GeAs2Te4 (space group R3m) by r2SCAN+rVV10 → net magnetic moment 0.00 μB per atom
Rh$_2$Si$_2$Th (space group I4/mmm, no. 139) by DFT (r2SCAN) → net magnetic moment 0.00 μB per atom
CuMn$_2$O$_5$ (space group C2/c, no. 15) by r2SCAN+U+rVV10 → net magnetic moment 0.62 μB per atom
GaHf$_6$N$_3$ (space group P2$_1$/m, no. 11) by DFT (r2SCAN) → net magnetic moment 0.00 μB per atom